Computed values

ZrFe<sub>3</sub> (R-3m)
functional: DFT (r2SCAN)
net magnetic moment: 1.50 μB/atom